Simulation summary

With r²SCAN+D3(BJ), we obtain for I at the Cl position (2-fold site) in WCl<sub>3</sub>Br (No. 12) (16.7% I doping) a lattice constant a of 12.56 Å, a lattice constant b of 6.743 Å, a lattice constant c of 8.039 Å, a mean distance from the doped site to its 2 nearest neighbours of 2.665 Å and a change in volume per atom of 6.654 %.
With PBEsol, we obtain for Co4PdNi (Amm2) a density of states within about 0.2 eV of the Fermi level of 0.889 states/eV per atom, a spin polarisation near the Fermi level of -66.58 %, a shear modulus (Hill average) of 100.1 GPa, a Young's modulus (Hill average) of 262.1 GPa, a largest spin moment on one atom of 1.762 μB and a Poisson's ratio (Hill average) of 0.310.
With CHGNet 0.3.0 (machine-learned potential), we obtain for the (101) face of CoNi<sub>5</sub> (No. 123) (4.8 Å thick) a surface energy of 2.0 J/m².
With SevenNet-0 (machine-learned potential), we obtain for TiIrO4 (I41md) (remark: without LO-TO splitting) a highest zone-center phonon frequency of 689 cm⁻¹.
Calculations on P at the N position (next to 6 Ti) in Ti<sub>4</sub>NbCN<sub>4</sub> (No. 166) (25% P doping) with HSE06 yield a density of states within about 0.4 eV of the Fermi level of 0.315 states/eV per atom.
With HSE06, we obtain for the (11-20) face of Co<sub>3</sub>Ni (No. 166) (7.3 Å thick) a calculated band gap of 0.0 eV.
With r2SCAN, we obtain for CaBi2O6 (P-31m) (remark: doubtful: two programs disagree under PBEsol) a calculated widest gap near the Fermi level of 1.611 eV and a calculated gap between filled and empty levels of 1.611 eV.
With EAM (force field), we obtain for Ta<sub>3</sub>W<sub>2</sub>Mo (No. 10) a bulk modulus of 239 GPa.
Calculations on La<sub>5</sub>Ga<sub>2</sub> (No. 72) with HSE06 yield a density of states within about 0.4 eV of the Fermi level of 0.844 states/eV per atom.
Calculations on the (11-20) face of ordered AlP<sub>0.25</sub>As<sub>0.75</sub> (No. 156) (9.9 Å thick) with r²SCAN+rVV10 yield a surface energy of 0.9 J/m².
With N12, we obtain for a (11-20) film of PbSnTe2 (about 9 Å thick ({110} on the underlying cubic axes)) a calculated band gap of 0.6 eV.
With HSE06, we obtain for the (100) face of NbCoAl (No. 62) (12.1 Å thick) (remark: doubtful: it includes the strain energy of another functional's geometry) a surface energy of 2.5 J/m².
Calculations on Mg<sub>2</sub>Sc<sub>2</sub>Ag<sub>3</sub>Zn (No. 115) with PBEsol yield an elastic constant C33 of 103.5 GPa, an elastic constant C44 of 55.09 GPa and a Poisson's ratio (Hill average) of 0.320.
With PBEsol, we obtain for Mn at the Ni position (5-fold site) in HfTi<sub>2</sub>Ni<sub>2</sub>Si<sub>3</sub> (No. 6) (1-in-8 replacement) a substitution energy of 0.0 eV.
Calculations on the (10-10) surface of HfNi3Ge2 (P63/mmc) (7.0 Å film) with r2SCAN yield a density of states within about 0.2 eV of the Fermi level of 0.613 states/eV per atom.
With HSE06, we obtain for the (101) face of Nb<sub>3</sub>Si<sub>2</sub> (No. 127) (10.8 Å thick) a calculated band gap of 0.0 eV.